First-principles data

amorphous Al₂O₃ surface with an OH density of 7.2 nm⁻², reaction [C2H5O]* + MoF6 → F* + [C2H5O]MoF5 at a full inhibitor layer of ethanol (bound by EtOH + OH* → C2H5O* + H2O; 5.4 per nm²), simulation cell cross-section 1.11 nm² by HSE06-D3(BJ)//r2SCAN+rVV10 (remark: not checked against measurements; a higher saddle may lie on the way; from a constrained structure, not a true saddle; one patch of a glass that a learned potential made; the slab has a lower form) → saddle-point energy relative to the isolated reactants -0.15 eV, Ea from the adsorbed state 0.31 eV
amorphous SiO₂ surface with an OH density of 4.1 nm⁻², reaction O-H* + Ru(cymene)(chd) → O-Ru(cymene)(chd·H)* (Ru(cymene)(chd) = (1,3-cyclohexadiene)(p-cymene)ruthenium) at a full inhibitor layer of bis(dimethylamino)dimethylsilane (bound by SiMe2(NMe2)2 + H* → SiC4H12N* + C2H7N; 2.1 per nm²), simulation cell cross-section 1.45 nm² by r2SCAN+rVV10 (remark: not checked against measurements; an unconfirmed saddle; one patch of a glass that a learned potential made; the slab has a lower form) → saddle-point energy relative to the isolated reactants 0.79 eV, Ea from the adsorbed state 1.62 eV, ΔETS, inhibited minus uninhibited surface, each at its best site 1.42 eV
B- and P-doped silica glass with B:P:Si = 3:2:14 (simulated as Si₂₈B₆P₄O₇₅), reaction Si-O + H2 → Si-H + H-O of one molecule with one Si-O bond, one 1.62 Å bond screened for low product energy, nearest neighbours 4 O for the attacked Si and 1 B plus 1 Si for the leaving O, whose bond angle is 121° by rev-vdW-DF2 on r2SCAN+rVV10 geometries (remark: barely checked against measurements; the glass is a bond-switching model; other bonds change too; probably about 0.2 eV too low, to judge by coupled cluster on molecules; includes a lasting rearrangement of the glass) → TS energy (relative to the isolated molecule and bare glass) 2.23 eV
amorphous Si₃N₄ with surface densities of 4.3 NH₂ and 4.3 NH per nm², reaction RuO4 → RuO4* (in which the surface's Si-N bond parts) at a full inhibitor layer of pivalic acid (bound by tBuCOOH + NH2* → C5H9O2* + NH3; 3.4 per nm²), simulation cell cross-section 1.16 nm² by rev-vdW-DF2//r2SCAN+rVV10 (remark: not checked against measurements; a structure isn't fully relaxed; from a constrained structure, not a true saddle; its edge-sharing tetrahedra may be unusually reactive; one patch of a glass that a learned potential made; other bonds change too; the slab has a lower form) → saddle-point energy relative to the isolated reactants 3.94 eV, ΔETS, inhibited minus uninhibited surface, each at its best site 3.61 eV
amorphous HfO2 with 6.7 OH per nm², reaction Hf(NMe2)4 → HfC8H24N4(H)* (in which the surface's O-H bond parts, with what it took from the surface in brackets; Hf(NMe2)4 = tetrakis(dimethylamido)hafnium) at a full inhibitor layer of trichloro(propyl)silane (bound by Si(nPr)Cl3 + H* → SiC3H7Cl2* + HCl; 2.5 per nm²), less one molecule per cell,, 1.19 nm² cell by r2SCAN+rVV10 (remark: not checked against measurements; one patch of a glass that a learned potential made) → saddle-point energy relative to the isolated reactants -0.83 eV, Ea from the adsorbed state 0.13 eV, ΔETS, inhibited minus uninhibited surface, each at its best site 1.62 eV
clean Ru(0001) surface, reaction RuCpEt(CO)2 → Ru(C5H5)Et(CO)* + CO* (RuCpEt(CO)2 = dicarbonyl(cyclopentadienyl)(ethyl)ruthenium) at a full inhibitor layer of acetic acid (bound by AcOH → C2H3O2* + ½ H2; 7.6 per nm²), simulation cell cross-section 1.57 nm² by optB88-vdW//r2SCAN+rVV10 (remark: not checked against measurements; a surface atom is drawn up, over an unknown barrier; the top may be a constrained point on the way into the layer) → saddle-point energy relative to the isolated reactants 4.38 eV, ΔETS, inhibited minus uninhibited surface, each at its best site 6.94 eV
amorphous TiO₂ surface with an OH density of 4.1 nm⁻², reaction O-[C4H12NSi]* + Hf(NMe2)4 → O-Hf(NMe2)3* + [C4H12NSi]NMe2* (Hf(NMe2)4 = tetrakis(dimethylamido)hafnium) at a full inhibitor layer of bis(dimethylamino)dimethylsilane (bound by SiMe2(NMe2)2 + H* → SiC4H12N* + C2H7N; 2.0 per nm²), simulation cell cross-section 1.46 nm² by r2SCAN+rVV10 (remark: not checked against measurements; from a constrained structure, not a true saddle; one patch of a glass that a learned potential made; the true top may be higher) → saddle-point energy relative to the isolated reactants 0.11 eV, Ea from the adsorbed state 0.98 eV
H/4H-SiC(0001) (one H on every first-layer Si), reaction Si-H* + MoOCl4 → Si-MoOCl3* + HCl, simulation cell cross-section 0.98 nm² by optB88-vdW//r2SCAN+rVV10 (remark: r2SCAN+rVV10 missed its lab check on barriers; a lower path may exist; a spin crossing wasn't calculated; on the hexagonally stacked one of this polytype's two terraces) → saddle-point energy relative to the isolated reactants 2.03 eV
bare W(110), reaction TaCl5 → TaCl4* + Cl* at a full inhibitor layer of aniline (bound by aniline → C6H6N* + ½ H2; 2.0 per nm²), 1.48 nm² cell by rev-vdW-DF2//r2SCAN+rVV10 (remark: not checked against measurements; the inhibitors move aside, over an unknown barrier) → saddle-point energy relative to the isolated reactants -2.14 eV, Ea from the adsorbed state 0.23 eV, final-state energy with products adsorbed, relative to reactants at infinite separation -3.48 eV
Cu2O(100) with 5.6 bridging OH per nm² (a model of copper's native oxide), reaction [C4H9O3P]H* + Hf(NMe2)4 → [C4H9O3P]Hf(NMe2)3* + HNMe2 (Hf(NMe2)4 = tetrakis(dimethylamido)hafnium) at a full inhibitor layer of butylphosphonic acid (bound by BuPO3H2 + OH* → PC4H10O3* + H2O; 5.6 per nm²), less one molecule per cell,, 1.43 nm² cell by HSE06-D3(BJ)//r2SCAN+rVV10 (remark: not checked against measurements; a higher saddle may lie on the way; a surface atom is drawn up, over an unknown barrier; includes a rearrangement of the surface; the reference layer relaxed to a lower form; the top may be a constrained point on the way into the layer) → saddle-point energy relative to the isolated reactants 2.20 eV
clean Cu(111) surface, reaction Ru(EtCp)2 → C14H17Ru* + H* (by C-H scission; Ru(EtCp)2 = bis(ethylcyclopentadienyl)ruthenium) at a full inhibitor layer of butylphosphonic acid (bound by BuPO3H2 → PC4H10O3* + ½ H2; 5.4 per nm²), simulation cell cross-section 1.48 nm² by r2SCAN+rVV10 (remark: not checked against measurements; a surface atom is drawn up, over an unknown barrier; from a constrained structure, not a true saddle) → saddle-point energy relative to the isolated reactants 3.35 eV, Ea from the adsorbed state 3.95 eV, ΔETS, inhibited minus uninhibited surface, each at its best site 3.39 eV
bare TiN(100) slab, reaction [C4H7O]* + Ru(dmbd)(CO)3 → [C4H7O]Ru(dmbd)(CO)2* + CO (Ru(dmbd)(CO)3 = tricarbonyl(2,3-dimethylbutadiene)ruthenium) at a full inhibitor layer of butanal (bound by butanal → C4H7O* + ½ H2; 5.6 per nm²), less one molecule per cell,, simulation cell cross-section 1.78 nm² by r2SCAN+rVV10 (remark: not checked against measurements; from a constrained structure, not a true saddle) → saddle-point energy relative to the isolated reactants 3.14 eV
clean Mo(110) surface, reaction Ru(EtCp)2 → C14H17Ru* + H* (by C-H scission; Ru(EtCp)2 = bis(ethylcyclopentadienyl)ruthenium) at a full inhibitor layer of acetylacetone (enol) (bound by Hacac → C5H7O2* + ½ H2; 3.3 per nm²), simulation cell cross-section 1.54 nm² by optB88-vdW//r2SCAN+rVV10 (remark: not checked against measurements) → saddle-point energy relative to the isolated reactants 1.92 eV, Ea from the adsorbed state 2.73 eV, ΔETS, inhibited minus uninhibited surface, each at its best site 4.40 eV, final-state energy with products adsorbed, relative to reactants at infinite separation 1.22 eV
clean TiSi₂(001) with the C54 structure, reaction [C4H9S]* + HfCl4 → Cl* + [C4H9S]HfCl3 at a full inhibitor layer of butanethiol (bound by BuSH → C4H9S* + H*; 5.1 per nm²), less one molecule per cell,, simulation cell cross-section 1.57 nm² by r2SCAN+rVV10 (remark: not checked against measurements; from a constrained structure, not a true saddle; the products lie above the transition state; the slab has a lower form; the top may be a constrained point on the way into the layer) → saddle-point energy relative to the isolated reactants -0.14 eV